First-principles data

According to RPBE at r2SCAN's lattice, the C–Ga complex (C<sub>O</sub>–Ga<sub>Al</sub>) in α-aluminium oxide (R-3c, no. 167) (charge state -2, C1 symmetry) (remark: the structure may be metastable in r2SCAN) has a bond length C-Ga (at the defect) of 1.854 Å.